Simulation summary

CuSn2TeS3 (R-3m), 119Sn nuclear gamma resonance (NGR) spectrum; r2SCAN+rVV10; mean isomer shift δ with respect to CaSnO3 or SnO2: 2.11 mm/s